- monoclinic InGaZnO4 (P2/m, #10), Al(Ga)–Vac(O) pair, Ga and Zn ordered in rows, charge 0, on the O site with 2 Ga at 1.88 to 2.15 Å and 2 Zn at 1.97 Å, atom: O with 1 Al at 1.76 Å, 2 Zn at 2.00 to 2.01 Å and 1 Ga at 2.23 Å, 1.8 Å from the defect: HSE06 ΔSCF on r2SCAN geometries (remark: such values missed their lab check) O 1s core-level shift relative to the same site in the perfect crystal -0.05 eV, O 1s core-level binding energy shift relative to the average over O sites in the perfect crystal 0.02 eV
- dried amorphous SiO2 surface exposing strained Si sites (free OH density 1.4 nm⁻²), reaction O-H* + RuO4 → O-RuO3(OH)*, 1.45 nm² cell, gas at 10 Pa: transition-state theory on optB88-vdW//r2SCAN+rVV10 (remark: r2SCAN+rVV10 missed its lab check on sticking probabilities; one patch of a glass that a learned potential made; the product can fall back, so it assumes a further step that takes 1 s; the slab has a lower form; with estimated vibrations) lg(r_net / s⁻¹) per site, competing pathways excluded, T = 150 °C -18.3, lg(r_net / s⁻¹) per site, competing pathways excluded, T = 250 °C -17.3, lg(r_net / s⁻¹) per site, competing pathways excluded, T = 350 °C -16.6, lg(r_net / s⁻¹) per site, competing pathways excluded, T = 450 °C -16.1